Compound; Space group; System; Theory; net magnetic moment μ [μ_B/atom]
Fe6Mn3PdNi2; P4/mmm; on the lattice of Fe6Pt3PdNi2; GGA-PBEsol; 2.29